Simulation summary

According to HSE06+D3(BJ), C4H16Cl6N2Pt in #71 (remark: doubtful) has a m_e* of 1.50 mₑ.
According to TASK, LiLuO2 in I41/amd (-0.75% biaxial strain in the (110) plane) has a m_e* of 0.63 mₑ.